formula, case, theory, remark, result
oxygen vacancy in a stack of (001)-oriented monoclinic HfO2 between two Ti3AlC(001) electrodes, "in monoclinic HfO2, 7.4 Å from the outermost electrode layer at interface 1, site with 3 Hf nearest neighbours, areal density 7.5×10¹³ cm⁻²", HSE06, one site in one model; includes a false magnetism of the electrode; not checked against measurements, "E_form (EF = electrode Fermi level, μ referenced to molecular O2) 6.55 eV; ΔE(O at this site → O interstitial inside the metal electrode), negative if downhill 2.56 eV; gettering energy of this site's O at pre-existing C vacancies in the electrode (negative = favorable) 1.29 eV; reaction energy for moving this site's oxygen atom to the nearer interface (negative = exothermic) 1.19 eV"
Ti vacancy in a stack of monoclinic HfO2(010) between TiN(001) electrodes, "interface 1, electrode-side interfacial plane, coordination 5 N + 1 O, 9.4×10^13 cm^-2", HSE06, one site in one model; a hybrid's energy for a metal is a doubtful reference; not checked against measurements, formation energy at the electrode's Fermi level (against hcp Ti) 4.06 eV
Si in place of Mo in the Mo(110)/SiO2 (amorphous)/Mo(110) heterostructure with a surplus of 1.8 O per nm², "interface 1, electrode-side interfacial plane, coordination 6 Mo + 2 O, 8.9×10^13 cm^-2", LAK, one site in one model; includes another atom's leaving its site; includes a wider rearrangement of the stack; not checked against measurements, formation energy at the electrode's Fermi level (against Si and bcc Mo) -1.46 eV
interstitial H in a stack of orthorhombic Hf0.5Zr0.5O2 between TiN(111) electrodes, "1.8 angstrom from the electrode's outer atomic plane at interface no. 1, 6.3×10¹³ per square centimetre", r²SCAN, one site in one model; not checked against measurements, "E_form (EF = electrode Fermi level, μ referenced to molecular H2) -0.87 eV"